DFT results

compound	case	theory	remark	closest approach of the molecule's O to any surface Ti atom [Å]	closest approach of the molecule's Mo to any surface O atom [Å]	largest relative Mo–Cl bond length change (elongation) in the adsorbed molecule [%]	Bader charge of the adsorbate [e]
amorphous TiO2 with 4.1 OH per nm²	MoO2Cl2 adsorbed, 1.46 nm² cell	r²SCAN+rVV10	one patch of a glass that a learned potential made	2.08	2.14	5	-0.06